crystal, space group, system, functional, remark, E_form [eV]
In4 Ir3 Rh1, "I4/mmm, No. 139", "neutral interstitial N atom, relative to the pure elements, supercell of 32 atoms", PBEsol, -, 3.05
Pt5 Sb1 Sr1, "P-1, No. 2", "neutral Pt-on-Sb antisite defect, relative to the pure elements, supercell of 42 atoms", WC, doubtful: it includes the strain energy of another functional's geometry, 2.13
Mo8 P5, "Pm, No. 6", "neutral missing Mo atom (site 3 of 8), supercell size: 26 atoms, chemical potential limit: Mo-rich", HSE06, doubtful: it includes the strain energy of another functional's geometry, 2.03
Ba1 Co1 O6 Os1, "P312, No. 149", "neutral native Co interstitial, relative to the pure elements, supercell of 27 atoms", r2SCAN, doubtful, -0.95